CsGeP3SiSn (space group C2/m) was studied in r²SCAN+rVV10, where its net magnetic moment equals 0.00 μB/atom.
Within DFT-r2SCAN, intermetallic Ta2ReFeAl2 (space group Cmcm) is found to have a density of 12.14 g/cm³, an energy above competing phases of 79 meV/atom, a cohesive energy of 6.20 eV/atom and a states at Fermi level of 0.57 per eV per atom.
intermetallic ScAu2Ga (space group Cmcm) was studied in DFT-r2SCAN, where its states at Fermi level equals 0.459 per eV per atom.
Within DFT-r2SCAN, the (120) face of gadolinium aluminum vanadium oxide Gd7AlV8O32 (space group Fmm2) is found to have a surface energy of 0.85 J/m2.
Within r²SCAN+rVV10, Bi31MoAs16SeS31 (space group Pm) is found to have a shear modulus of 22 GPa and a Young's modulus of 55 GPa.
Within DFT-r2SCAN, Zr4Pt5Sn4 (space group P-43m) is found to have a density of 11.17 g/cm³, an energy above competing phases of 145 meV/atom, a cohesive energy of 5.89 eV/atom and a states at Fermi level of 0.32 per eV per atom.
ThPS (space group P4/nmm) was studied in r²SCAN+rVV10, where its net magnetic moment equals 0.00 μB/atom.
The (101) face of O4SeTe (space group P2_1) was studied in r²SCAN+rVV10, where its surface energy equals 0.49 J/m2.
Within DFT-r2SCAN, the nickel platinum telluride Ni7Pt4Te (space group I4/mmm) is found to have a volume of 14.3 Å³/atom.
Within DFT-HSE06, K2TeSe3 (space group P213) is found to have a calculated band gap of 2.21 eV.
Within DFT-r2SCAN, the calcium copper platinum oxide CaCu3Pt4O12 (space group Im-3) is found to have a formation energy of -0.93 eV/atom.
Ag7F42Mn6Po (space group P-1) was studied in r²SCAN+U, where its net magnetic moment equals 0.00 μB/atom.